r2SCAN meta-GGA gives an In atom (bonded to 6 O at 2.05 to 2.34 Å) in InGaZnO4 in a low-density amorphous state at 5.24 g/cm³ (defect-free, quenched sample 5) (remark: such values missed their lab check, which had only other elements; a learned potential made the glass) a ¹¹⁵In NMR quadrupolar coupling parameter C_Q of -289 MHz and an electric field gradient asymmetry parameter of 0.78. LAK on r2SCAN geometries predicts that an In atom (bonded to 6 O; to 5 O without the defect; 2.91 Å from the defect) at an O vacancy (charge +2; the missing O was bonded to 2 In and 1 Zn; nearest metals In at 2.1 Å, Zn at 2.2 Å, In at 2.3 Å, Zn at 2.9 Å and In at 2.9 Å) in amorphous In-Zn mixed oxide with a molar In-to-Zn ratio of 1:1 (remark: such values missed their lab check, which had only other elements; a learned potential made the glass) has a ¹¹⁵In NMR quadrupolar coupling parameter C_Q of -201 MHz. HSE06 on r2SCAN geometries gives an In atom (bonded to 5 O; 3.65 Å from the defect) at an O vacancy holding one H (charge -1; as H on metal; the missing O was bonded to 1 Ga and 2 Zn; nearest metals Ga at 1.5 Å, Zn at 1.7 Å, Zn at 1.8 Å, Zn at 2.7 Å and Ga at 3.3 Å) in amorphous 1:3:6 indium-gallium-zinc oxide (remark: such values missed their lab check, which had only other elements; a learned potential made the glass; metals trap two of the electrons, and in HSE06 such forms are almost never as stable as charge +1; the sign means little, as η is near 1) a ¹¹⁵In NMR quadrupolar coupling parameter C_Q of -137 MHz. r2SCAN with semicore states predicts that an In atom (bonded to 6 O at 2.15 to 2.27 Å) in amorphous 10:1:1 indium-gallium-zinc oxide (defect-free, quenched sample 1) (remark: such values missed their lab check, which had only other elements; a learned potential made the glass) has a ¹¹⁵In NMR quadrupolar coupling parameter C_Q of 114 MHz. HSE06 on r2SCAN geometries gives an In atom (bonded to 5 O; 2.91 Å from the defect) at interstitial H (charge -1; as a hydroxyl; nearest metals Zn at 2.4 Å, Zn at 2.5 Å, In at 2.6 Å, Zn at 2.7 Å and In at 2.9 Å) in amorphous In-Zn mixed oxide with a molar In-to-Zn ratio of 1:5 (remark: such values missed their lab check, which had only other elements; a learned potential made the glass; it may ionize in a larger cell; metals trap two of the electrons, and in HSE06 such forms are almost never as stable as charge +1) a ¹¹⁵In NMR quadrupolar coupling parameter C_Q of -177 MHz. HSE06 on r2SCAN geometries gives an In atom (bonded to 5 O; 3.68 Å from the defect) at an O vacancy holding one H (charge -1; as H on metal; the missing O was bonded to 3 In and 1 Ga; nearest metals In at 2.2 Å, In at 2.2 Å, Ga at 2.6 Å, In at 2.9 Å and In at 3.0 Å) in amorphous 4:1:1 indium-gallium-zinc oxide (remark: such values missed their lab check, which had only other elements; a learned potential made the glass; metals trap two of the electrons, and in HSE06 such forms are almost never as stable as charge +1; includes a lasting rearrangement of the glass) a ¹¹⁵In NMR quadrupolar coupling parameter C_Q of 302 MHz. HSE06 on r2SCAN geometries predicts that an In atom (bonded to 5 O at 2.11 to 2.29 Å) in amorphous 3:1:2 indium-gallium-zinc oxide (defect-free, quenched sample 3) (remark: such values missed their lab check, which had only other elements; a learned potential made the glass) has a ¹¹⁵In NMR quadrupolar coupling parameter C_Q of 157 MHz. r2SCAN meta-GGA gives an In atom (bonded to 6 O; 3.26 Å from the defect) at an O vacancy holding two H (charge +2; as one H on metal and a hydroxyl; the missing O was bonded to 2 In and 2 Ga; nearest metals Ga at 2.0 Å, In at 2.2 Å, Ga at 2.2 Å, In at 2.7 Å and Ga at 3.4 Å) in amorphous In-Ga mixed oxide with a molar In-to-Ga ratio of 3:1 (remark: such values missed their lab check, which had only other elements; a learned potential made the glass; the sign means little, as η is near 1) a ¹¹⁵In NMR quadrupolar coupling parameter C_Q of -107 MHz and an electric field gradient asymmetry parameter of 0.92. LAK on r2SCAN geometries gives an In atom (bonded to 5 O; to 6 O without the defect; 2.98 Å from the defect) at interstitial H (charge -1; as a hydroxyl; nearest metals Zn at 2.3 Å, Zn at 2.5 Å, Zn at 2.7 Å, In at 2.7 Å and In at 2.8 Å) in amorphous 4:2:3 indium-gallium-zinc oxide (remark: such values missed their lab check, which had only other elements; a learned potential made the glass; it may ionize in a larger cell; metals trap two of the electrons, and in HSE06 such forms are almost never as stable as charge +1) a ¹¹⁵In NMR quadrupolar coupling parameter C_Q of 271 MHz. HSE06 on r2SCAN geometries gives an In atom (bonded to 5 O; 3.57 Å from the defect) at an O vacancy holding one H (charge -1; as H on metal; the missing O was bonded to 2 In and 1 Ga; nearest metals Ga at 1.9 Å, In at 2.2 Å, In at 2.5 Å, In at 3.5 Å and In at 3.7 Å) in amorphous In-Ga-Zn oxide (In:Ga:Zn = 3:1:1) (remark: such values missed their lab check, which had only other elements; a learned potential made the glass; it may ionize in a larger cell; metals trap two of the electrons, and in HSE06 such forms are almost never as stable as charge +1) a ¹¹⁵In NMR quadrupolar coupling parameter C_Q of 207 MHz. HSE06 on r2SCAN geometries gives an In atom (bonded to 6 O; to 5 O without the defect; 2.89 Å from the defect) at an O vacancy (charge +2; the missing O was bonded to 3 In; nearest metals In at 2.2 Å, In at 2.9 Å, In at 3.0 Å, Zn at 3.1 Å and Ga at 3.6 Å) in amorphous In-Ga-Zn oxide (In:Ga:Zn = 2:1:2) (remark: such values missed their lab check, which had only other elements; a learned potential made the glass) a ¹¹⁵In NMR quadrupolar coupling parameter C_Q of -373 MHz. LAK on r2SCAN geometries gives an In atom (bonded to 5 O; 3.21 Å from the defect) at interstitial H (charge -1; as H on metal; nearest metals Zn at 1.5 Å, Ga at 2.1 Å, In at 2.6 Å, In at 3.2 Å and Ga at 3.5 Å) in amorphous In-Ga-Zn oxide (In:Ga:Zn = 2:1:1) (remark: such values missed their lab check, which had only other elements; a learned potential made the glass; usually not the lowest form at this charge) a ¹¹⁵In NMR quadrupolar coupling parameter C_Q of -248 MHz. HSE06 on r2SCAN geometries predicts that an In atom (bonded to 6 O at 2.10 to 2.35 Å) in amorphous 2:2:1 indium-gallium-zinc oxide (defect-free, quenched sample 1) (remark: such values missed their lab check, which had only other elements; a learned potential made the glass; the sign means little, as η is near 1) has a ¹¹⁵In NMR quadrupolar coupling parameter C_Q of -139 MHz. r2SCAN with semicore states predicts that an In atom (bonded to 5 O at 2.12 to 2.25 Å) in amorphous In-Zn oxide (In:Zn = 1:3) (defect-free, quenched sample 3) (remark: such values missed their lab check, which had only other elements; a learned potential made the glass) has a ¹¹⁵In NMR quadrupolar coupling parameter C_Q of 103 MHz. r2SCAN meta-GGA gives an In atom (bonded to 4 O; to 5 O without the defect; 2.82 Å from the defect) at an O vacancy (charge +2; the missing O was bonded to 3 In and 1 Zn; nearest metals In at 2.1 Å, In at 2.2 Å, Zn at 2.4 Å, In at 2.8 Å and Zn at 3.5 Å) in amorphous 1:1:2 indium-gallium-zinc oxide (remark: such values missed their lab check, which had only other elements; a learned potential made the glass; includes a lasting rearrangement of the glass) a ¹¹⁵In NMR quadrupolar coupling parameter C_Q of -388 MHz and an electric field gradient asymmetry parameter of 0.54. r2SCAN meta-GGA gives an In atom (bonded to 5 O; 3.78 Å from the defect) at an O vacancy holding one H (charge +1; as H on metal; the missing O was bonded to 3 In and 1 Zn; nearest metals Zn at 1.6 Å, In at 2.1 Å, In at 2.6 Å, Zn at 3.0 Å and In at 3.0 Å) in amorphous In-Ga-Zn oxide (In:Ga:Zn = 5:1:3) (remark: such values missed their lab check, which had only other elements; a learned potential made the glass) a ¹¹⁵In NMR quadrupolar coupling parameter C_Q of -219 MHz and an electric field gradient asymmetry parameter of 0.36. HSE06 on r2SCAN geometries gives an In atom (bonded to 5 O at 2.06 to 2.18 Å) in amorphous In2O3 (defect-free, quenched sample 1) (remark: such values missed their lab check, which had only other elements; a learned potential made the glass) a ¹¹⁵In NMR quadrupolar coupling parameter C_Q of 209 MHz. LAK on r2SCAN geometries gives an In atom (bonded to 4 O and 1 H; to 6 O without the defect; 1.83 Å from the defect) at interstitial H (charge -1; as H on metal; nearest metals Ga at 1.8 Å, In at 1.8 Å, In at 2.9 Å, Ga at 3.0 Å and Ga at 3.3 Å) in amorphous In-Ga mixed oxide with a molar In-to-Ga ratio of 2:1 (remark: such values missed their lab check, which had only other elements; a learned potential made the glass; usually not the lowest form at this charge) a ¹¹⁵In NMR quadrupolar coupling parameter C_Q of -190 MHz. r2SCAN meta-GGA predicts that an In atom (bonded to 6 O at 2.12 to 2.39 Å) in amorphous In-Ga mixed oxide with a molar In-to-Ga ratio of 1:1 (defect-free, quenched sample 2) (remark: such values missed their lab check, which had only other elements; a learned potential made the glass; the sign means little, as η is near 1) has a ¹¹⁵In NMR quadrupolar coupling parameter C_Q of 191 MHz and an electric field gradient asymmetry parameter of 0.94.